First-principles data

Formula & System & Theory & Remark & log10 of the uptake rate ratio of Si$_3$N$_4$ to SiO$_2$ at 250 °C & log10 of the uptake rate ratio of Si$_3$N$_4$ to SiO$_2$ at 400 °C \\
\hline
NH$_2$/NH-terminated a-Si$_3$N$_4$ (4.3 and 4.3 nm⁻², respectively) versus OH-terminated a-SiO$_2$ (4.1 nm⁻²) & initial uptake of MoCl5 after the inhibitor trimethoxy(propyl)silane (100 Pa; a full layer wherever it stays), precursor supplied at 10 Pa & transition-state theory on rev-vdW-DF2//r2SCAN+rVV10 (no better than guessing on published processes) & this method missed its lab check on sticking probabilities; first steps on ideal surfaces, not a film's selectivity; one patch of a glass that a learned potential made; the slab has a lower form; this approach missed its lab check on selectivity; uptake on Si3N4 may be too high; uptake on SiO2 may be too low & 2.0 & 2.0 \\